First-principles data

PBEsol predicts that ordered Cd<sub>0.8</sub>Hg<sub>0.2</sub>Se in #156 ((0001) biaxial strain, ε = +2.4%) has an energy difference ΔE with respect to the unstrained lattice of 7.786 meV/atom and a mean in-plane stress σ<sub>∥</sub> (positive = tensile) of 1.906 GPa.
PET-OMAD-S (machine-learned potential) gives In<sub>2</sub>AlAs<sub>3</sub> in #9 ((010) biaxial strain, ε = -1%) an energy difference ΔE with respect to the unstrained lattice of 1.762 meV/atom and a mean in-plane stress σ<sub>∥</sub> (positive = tensile) of -1.090 GPa.
PW91 predicts that AlGa<sub>2</sub>SbAs<sub>2</sub> in #156 ((10-10) biaxial strain, ε = +3%) (remark: doubtful: it includes the strain energy of another functional's geometry) has an energy difference ΔE with respect to the unstrained lattice of 0.870 meV/atom.
WC predicts that PbTiO3 in P4mm (+3.6% biaxial strain in the (100) plane) has an energy difference ΔE with respect to the unstrained lattice of 16.70 meV/atom and a mean in-plane stress σ<sub>∥</sub> (positive = tensile) of 5.464 GPa.
PET-OMAD-S (machine-learned potential) gives CuPt-ordered In<sub>0.5</sub>Ga<sub>0.5</sub>As ((0001) biaxial strain, ε = -1%) an energy difference ΔE with respect to the unstrained lattice of 2.009 meV/atom and a mean in-plane stress σ<sub>∥</sub> (positive = tensile) of -1.248 GPa.
PBE+D3(BJ) gives In<sub>3</sub>Ga<sub>3</sub>S<sub>2</sub>Se<sub>4</sub> in #8 ((001)-plane biaxial strain: -2.25%, cell clamped out of plane) an energy difference ΔE with respect to the unstrained lattice of 6.584 meV/atom and a mean in-plane stress σ<sub>∥</sub> (positive = tensile) of -1.862 GPa.
SevenNet-0 (machine-learned potential) predicts that NbGeSb in #129 (under uniaxial strain of -1.5% in the [110] direction) has an energy difference ΔE with respect to the unstrained lattice of 2.565 meV/atom and a uniaxial stress (+ tensile, − compressive) of -2.816 GPa.
MACE-MPA-0 (machine-learned potential) gives Ag<sub>3</sub>In<sub>2</sub>Sn in #123 (+2.25% strain along [100], no Poisson relaxation) an energy difference ΔE with respect to the unstrained lattice of 2.066 meV/atom and a uniaxial stress (+ tensile, − compressive) of 1.310 GPa.
LDA gives 3R-molybdenum(IV) sulfide in #160 (under uniaxial strain of +1% in the [0001] direction) an energy difference ΔE with respect to the unstrained lattice of 0.301 meV/atom and a uniaxial stress (+ tensile, − compressive) of 0.556 GPa.
PET-OMAD-S (machine-learned potential) predicts that Al<sub>2</sub>GaP<sub>2</sub>As in #156 ((10-10) biaxial strain, ε = -3%) has an energy difference ΔE with respect to the unstrained lattice of 18.15 meV/atom and a mean in-plane stress σ<sub>∥</sub> (positive = tensile) of -4.676 GPa.
GFN1-xTB (tight binding) gives Ga<sub>2</sub>Al<sub>2</sub>As<sub>3</sub>Bi in #6 ((001) biaxial strain, ε = +3%) an energy difference ΔE with respect to the unstrained lattice of 12.18 meV/atom and a mean in-plane stress σ<sub>∥</sub> (positive = tensile) of 2.337 GPa.
GFN1-xTB (tight binding) predicts that ordered In<sub>0.5</sub>Ga<sub>0.5</sub>N in #156 (+1% strain along [0001], no Poisson relaxation) has an energy difference ΔE with respect to the unstrained lattice of 0.801 meV/atom and a uniaxial stress (+ tensile, − compressive) of 1.699 GPa.
GFN1-xTB (tight binding) predicts that ordered Sn<sub>0.1</sub>Si<sub>0.4</sub>Ge<sub>0.5</sub> in #8 (under uniaxial strain of -1.5% in the [010] direction) has an energy difference ΔE with respect to the unstrained lattice of 1.703 meV/atom and a uniaxial stress (+ tensile, − compressive) of -1.513 GPa.
PET-OMat-S (machine-learned potential) predicts that CuAu-ordered GaSb<sub>0.5</sub>As<sub>0.5</sub> in #115 ((100) biaxial strain, ε = +0.8%) has an energy difference ΔE with respect to the unstrained lattice of 1.180 meV/atom and a mean in-plane stress σ<sub>∥</sub> (positive = tensile) of 0.871 GPa.
LDA predicts that SnPbSeTe in #123 (under uniaxial strain of +1.5% in the [001] direction) has an energy difference ΔE with respect to the unstrained lattice of 2.759 meV/atom and a uniaxial stress (+ tensile, − compressive) of 1.974 GPa.
PET-OMAD-S (machine-learned potential) predicts that Ti<sub>2</sub>PbC MAX phase ((0001) biaxial strain, ε = -1.5%) has an energy difference ΔE with respect to the unstrained lattice of 6.225 meV/atom and a mean in-plane stress σ<sub>∥</sub> (positive = tensile) of -4.341 GPa.